* C22H36CuN6O12 (P-1): r²SCAN+rVV10 number of 2p electrons per nitrogen atom in filled states 3.4, centroid of the occupied N 2p PDOS (E$_{VBM}$ = 0) -5.19 eV, number of 1s electrons per hydrogen atom in filled states 0.6, centroid of the occupied H 1s PDOS (E$_{VBM}$ = 0) -5.37 eV, number of 3d electrons per copper atom in filled states 9.2, centroid of the occupied Cu 3d PDOS (E$_{VBM}$ = 0) -1.94 eV
* Ag$_{3}$SF (R3): r²SCAN shifted to the HSE06 gap computed offset of the absorption onset above the band gap 0.19 eV, absorption threshold for vertical transitions at α = 10 μm⁻¹ 2.71 eV, direct absorption coefficient at 589 nm 5.3 per μm, ideal solar cell efficiency η (thickness L = 0.5 μm, direct absorption) 24.9 %
* Ra$_{3}$Si$_{6}$O$_{12}$N$_{2}$ (P-3): r²SCAN shortest Si–O distance 1.59 angstrom, shortest Si–N distance 1.74 angstrom, shortest Ra–O distance 2.81 angstrom
* SnIn$_{4}$MgS$_{8}$ (R3m): HSE computed E$_{g}$^SOC 0.00 eV